crystal & symmetry & system & method & result \\
\hline
YAu2 & I4/mmm & - & LDA & density of states N(E) averaged over approximately E$_F$ ± 0.2 eV 0.376 states/eV per atom; average Fermi velocity 6.364 10⁵ m/s \\
Ni$_2$Au$_3$CuSn$_6$(11-20) slab & No. 162 & 3.6 Å thick layer & vdW-DF-cx & density of states N(E) averaged over approximately E$_F$ ± 0.2 eV 0.649 states/eV per atom \\
MnSn(10-10) slab & No. 191 & 7.7 Å thick layer & r²SCAN & density of states N(E) averaged over approximately E$_F$ ± 0.2 eV 0.661 states/eV per atom; spin polarisation near the Fermi level -31.49 %; largest atomic spin magnetic moment 3.683 μB \\
Pd$_3$CuIn$_2$ & No. 123 & - & r2SCAN+SOC & density of states N(E) averaged over approximately E$_F$ ± 0.2 eV 0.367 states/eV per atom \\